Formula  Space group  System  Method  Density of states within about 0.2 eV of the Fermi level [states/eV per atom]
Ti2PtNiAl2  P-6m2, No. 187  -  HISS  0.503
(10-10) Mg3RhAg2 surface  P-3m1, No. 164  slab thickness = 11.8 Å  HSE  0.307